DFT results

When a (110) film of NiFe (about 10 Å thick, with Mn for the outermost Fe) is calculated with DFT-PBEsol, the work function is 4.5 eV.